DFT results

BEEF-vdW run on Pt2Al3 [P-3m1], Pb substituting for Al (11-fold site), 1 in 27 finished: DOS near EF (about ±0.4 eV) = 0.201 states/eV per atom
MACE-MPA-0 (machine-learned potential) run on Al5NAs3Sb [Cm], Si substituting for As (site 1 of 3), 1 in 18 finished: substitutional energy = 1.65 eV
r2SCAN meta-GGA run on TaMnFeSn [F-43m], (110) surface, 8.6 Å film finished: work function = 4.55 eV
optB88-vdW run on AlGaHf [P4/nmm], (001) surface, 14.0 Å thin film finished: DOS near EF (about ±0.2 eV) = 0.583 states/eV per atom
DFT (PBEsol) run on Ni5Ag3 [Cmmm] finished: compression modulus = 174 GPa
N12 run on InGa4AsSb4 [Cm], neutral As-on-Ga antisite (site 4 of 4), 30-atom cell, from the pure elements (remark: doubtful: it includes the strain energy of another functional's geometry) finished: defect formation enthalpy ΔHf = 1.17 eV
r2SCAN meta-GGA run on IrAsTe [P2_13], (001) surface, 12.3 Å thin film finished: surface energy σ = 1.14 J/m^2
r2SCAN meta-GGA run on Lu2SrBa2O5Te [I4/mmm] (remark: doubtful) finished: directional harmonic mean hole mass ⟨1/mh*⟩⁻¹ = 0.706 mₑ
vdW-DF-cx run on L12 Rh3V, vanadium-site zirconium (Zr_V), site fraction 1/8 finished: DOS near EF (about ±0.4 eV) = 0.753 states/eV per atom
r2SCAN meta-GGA run on VPd2NiGe2 [P21/m], (100) surface, 18.6 Å film finished: surface energy σ = 0.98 J/m^2
r2SCAN+rVV10 run on Ni7Ti6 [R-3m], (10-11) surface, 4.0 Å thin film finished: surface energy σ = 2.73 J/m^2
HSE06 hybrid DFT run on ordered In0.5Ga0.5As [R-3m], gallium-site thallium (TlGa), site fraction 1/7 (remark: doubtful: it includes the strain energy of another functional's geometry) finished: substitutional energy = 0.65 eV
r2SCAN meta-GGA run on PdSr2TeO6 [C2/m], strontium-site sodium (NaSr), site fraction 1/6 finished: calculated largest energy gap near the Fermi level = 1.645 eV, calculated energy gap between occupied and unoccupied states = 0.000 eV
HSE06 hybrid DFT run on Tl4InI5 [Immm], (010) surface, 10.3 Å film finished: calculated min. direct gap = 2.837 eV
SevenNet-0 (machine-learned potential) run on AgYMg2 [F-43m] finished: atomic volume = 22.8 Å³/atom
vdW-DF run on Rh2CsAs2 [I4/mmm] (remark: doubtful: it includes the strain energy of another functional's geometry) finished: E_form = -0.55 eV per atom
DFT (PBEsol) run on Sc3O [P6_322], (11-20) surface, 8.4 Å thin film finished: surface energy σ = 1.60 J/m^2
DFT-LDA run on Ga4BAs4Sb [R3m], neutral arsenic vacancy defect (VAs) (site 1 of 4), calculated in a cell of 40 atoms (remark: doubtful) finished: net spin magnetic moment per cell = 0.000 Bohr magnetons, largest on-site spin moment = 0.000 Bohr magnetons
r2SCAN meta-GGA run on Al4Ga4Fe4Sc [I4/mmm], neutral iron on the gallium site (FeGa), calculated in a cell of 26 atoms finished: DOS near EF (about ±0.4 eV) = 0.480 states/eV per atom, DOS spin polarization near EF = -29.22 %, net spin magnetic moment per cell = 18.7 Bohr magnetons, largest on-site spin moment = 2.994 Bohr magnetons
MACE-MPA-0 (machine-learned potential) run on AlNiGe [F-43m] finished: atomic volume = 15.1 Å³/atom
HSE06 hybrid DFT run on Au2Ag [I41/amd], neutral Ag vacancy, 24-atom cell, Au-rich (remark: doubtful: it includes the strain energy of another functional's geometry) finished: defect formation enthalpy ΔHf = 0.63 eV
rev-vdW-DF2 run on W4Mo [I4/m] finished: DOS near EF (about ±0.4 eV) = 0.537 states/eV per atom
r2SCAN+D3(BJ)-ATM run on Ga7Cu5Sc [C2] finished: DOS near EF (about ±0.4 eV) = 0.250 states/eV per atom
HSE06 hybrid DFT run on AgPt2 [P2_1/m], (001) surface, 8.3 Å thin film finished: work function = 4.54 eV